First-principles data

formula	symmetry	theory	C_abs/V of a small sphere in water (400–700 nm) [μm²/μm³]	C_abs/V of a small sphere in water (700–1350 nm) [μm²/μm³]
Ag6ZnAl5	C2/m, monoclinic	DFT-r2SCAN	9.0	3.6